First-principles data

Crystal & Symmetry & Case & Theory & Remark & Result \\
\hline
(110) CoMo$_2$Ni surface & Pmmm & 4.3 Å thick film & DFT-LDA & - & N(E) within ~0.2 eV of E$_F$ 1.263 states/eV per atom \\
ordered Sc$_{0.5}$In$_{0.25}$Ga$_{0.25}$N & P2$_1$/m & lead-for-gallium substitution, site fraction 1/4 & r²SCAN & - & calculated largest gap near E$_F$ 1.197 eV; calculated E$_{LUMO}$ − E$_{HOMO}$ 0.000 eV \\
Nb$_2$PdS$_3$Se$_3$ & Cm & nanosheet, 1 layer thick & rev-vdW-DF2 & - & formation energy -0.8 eV per atom \\
Zn3CdSe2STe & Pmm2 & - & r²SCAN & - & cell volume per atom 25 Å³ per atom \\
Na6PBi & P-6m2 & neutral Na vacancy (3-fold site), 24-atom cell & GGA-PBEsol & - & mean outward NN displacement Δr around the defect -0.137 Å; displacement d$_{max}$ of the most displaced host atom 0.235 Å \\
aluminum arsenide (AlAs) & - & (10$\bar{1}$0) thin film, ~14 Å thick, outermost As replaced by N & HSE & - & conduction band minimum below the vacuum level 3.5 eV \\
CHfNTi & R3m & neutral nitrogen-site vacancy, 28-atom simulation cell, with respect to the elemental phases & MS2 & doubtful: it includes the strain energy of another functional's geometry & formation enthalpy 3.0 eV \\
(100) Al$_2$AsGaN$_2$ surface & P2$_1$ & 5.2 Å thick film & HSE06@PBE & - & calculated band gap E$_g$ 2.3 eV \\